1. SrCa2Zn2Si2 (R-3m): r2SCAN+rVV10 plasma frequency 1.51 eV, square root of the mean-square Fermi velocity 2.82 ×10⁵ m/s, resistivity–mean free path product (ρλ) 66.3 ×10⁻¹⁶ Ω m², lowest plasma frequency ωp 1.44 eV, largest intraband plasma frequency 1.64 eV, ρ0λ along the best axis 50.9 ×10⁻¹⁶ Ω m²
2. Hf3Ta3N (Fd-3m): r2SCAN meta-GGA plasma frequency 2.07 eV, square root of the mean-square Fermi velocity 1.86 ×10⁵ m/s, resistivity–mean free path product (ρλ) 24.0 ×10⁻¹⁶ Ω m²
3. Ta4NiSi (I422): r2SCAN meta-GGA plasma frequency 1.95 eV, square root of the mean-square Fermi velocity 2.28 ×10⁵ m/s, resistivity–mean free path product (ρλ) 33.1 ×10⁻¹⁶ Ω m², lowest plasma frequency ωp 1.78 eV, largest intraband plasma frequency 2.24 eV, ρ0λ along the best axis 24.9 ×10⁻¹⁶ Ω m²
4. RhPd2Zn5 (I4/mmm): r2SCAN meta-GGA plasma frequency 5.52 eV, square root of the mean-square Fermi velocity 8.26 ×10⁵ m/s, resistivity–mean free path product (ρλ) 13.8 ×10⁻¹⁶ Ω m², lowest plasma frequency ωp 5.51 eV, largest intraband plasma frequency 5.52 eV, ρ0λ along the best axis 13.7 ×10⁻¹⁶ Ω m²
5. La5Pd2Pt5 (C2/m): r2SCAN meta-GGA plasma frequency 2.92 eV, square root of the mean-square Fermi velocity 3.63 ×10⁵ m/s, resistivity–mean free path product (ρλ) 22.8 ×10⁻¹⁶ Ω m², lowest plasma frequency ωp 2.64 eV, largest intraband plasma frequency 3.14 eV, ρ0λ along the best axis 20.6 ×10⁻¹⁶ Ω m²
6. NbRuPd2 (Pmma): r2SCAN meta-GGA plasma frequency 4.28 eV, square root of the mean-square Fermi velocity 4.13 ×10⁵ m/s, resistivity–mean free path product (ρλ) 12.6 ×10⁻¹⁶ Ω m², lowest plasma frequency ωp 3.24 eV, largest intraband plasma frequency 4.80 eV, ρ0λ along the best axis 9.58 ×10⁻¹⁶ Ω m²
7. MgTi2Ir2 (P4/mbm): r2SCAN meta-GGA plasma frequency 4.15 eV, square root of the mean-square Fermi velocity 4.24 ×10⁵ m/s, resistivity–mean free path product (ρλ) 13.4 ×10⁻¹⁶ Ω m², lowest plasma frequency ωp 3.69 eV, largest intraband plasma frequency 4.35 eV, ρ0λ along the best axis 12.7 ×10⁻¹⁶ Ω m²
8. ScHf2In3 (P4/mmm): r2SCAN meta-GGA plasma frequency 4.31 eV, square root of the mean-square Fermi velocity 5.41 ×10⁵ m/s, resistivity–mean free path product (ρλ) 15.3 ×10⁻¹⁶ Ω m², lowest plasma frequency ωp 2.60 eV, largest intraband plasma frequency 4.95 eV, ρ0λ along the best axis 11.6 ×10⁻¹⁶ Ω m²